r2SCAN+rVV10 predicts that tetragonal (P42/nmc) Hf0.5Zr0.5O2 with Zn on 6.25% of the cation sites and W on 6.25% of the cation sites (stress-free, one quasi-random Hf14Zr14Zn2W2O64 cell) (remark: the tetragonal cell is distorted, and is tetragonal only on average; the cell is held, and may deform if free) has an effective polar optical phonon frequency of 176 cm^-1.
r2SCAN+rVV10 predicts that tetragonal (P42/nmc) HfO2 with Mg on 3.12% of the cation sites, compensating vacancies on 1.56% of the O sites and uncompensated vacancies on 1.56% of the O sites (stress-free, one quasi-random Hf31MgO62 cell) (remark: the tetragonal cell is distorted, and is tetragonal only on average; the cell is held, and may deform if free) has an effective polar optical phonon frequency of 181 cm^-1.